Simulation summary

| compound | symmetry | case | method | remark | result |
|---|---|---|---|---|---|
| Ta15Ru | Pm-3m | neutral Ta vacancy (site 4 of 4), 32-atom cell, Ru-rich | PBEsol | - | energy of formation 3.20 eV |
| TiTe2 | P63mc | As substituting for Te (site 1 of 2), 1 in 16 | HSE06+D3(BJ) | - | energy of substitution 0.81 eV |
| NbRu2Al | Fm-3m | Zn substituting for Ru, 1 in 16 | PBEsol | - | energy of substitution 1.64 eV |
| (0 1 0) orthorhombic In3ZrHf2 surface | Cmmm | 6.6 Å thick film | r2SCAN | - | mean NN distance 3.087 Å; distance between the top and bottom atomic planes of the slab 4.659 Å; minimum nearest-neighbour distance 3.060 Å |
| tetragonal PtRhMo2 | P4/mmm | neutral B_i defect, supercell size: 32 atoms | rev-vdW-DF2 | - | average DOS within approximately ±0.4 eV of the Fermi level 0.756 states/eV per atom |
| HfPd3Te7Se | P3m1 | Pt substituting for Pd (site 3 of 3), 1 in 9 | MACE-MPA-0 (machine-learned potential) | doubtful: it includes the strain energy of another functional's geometry | energy of substitution -0.27 eV |
| monoclinic CoMg4 | C2/c | Ni_Co defect, 1/6 substitution | HSEsol | - | average DOS within approximately ±0.4 eV of the Fermi level 0.319 states/eV per atom; spin polarization ratio near the Fermi energy -9.84 %; net spin magnetisation per cell 7.532 μ_B; maximum local spin moment 1.777 μ_B |
| rhombohedral NiRh4Si2 | R-3m | - | PBEsol+DMFT | - | max. long-lived d moment (PM state) 0.343 μ_B; maximum equal-time d-shell moment 1.191 μ_B; quasiparticle mass enhancement 1.517 |
| monoclinic V2O5 | C2/m | nanosheet, 1 monolayer | rVV10 | - | enthalpy of formation -2.36 eV per atom |
| trigonal Zn5CdSe4S2 | P31m | - | Stillinger-Weber (force field) | - | elastic stiffness constant C44 31.58 GPa; highest Γ-point phonon frequency of the simulation cell 432.2 1/cm; ν_VRH 0.308; longitudinal sound velocity v_l (polycrystalline) 5.027 km/s; transverse elastic wave velocity in the polycrystal 2.648 km/s; elastic Debye temperature θ_D 312.0 K |
| (1 1 0) tetragonal In2SbBi surface | I-42d | 9.4 Å thick film | PET-OMAD-S (machine-learned potential) | - | surface energy γ 0.35 J/m^2 |
| WIr2Al8 | Immm | - | MACE-MPA-0 (machine-learned potential) | - | atomic volume 15.0 Å^3/atom |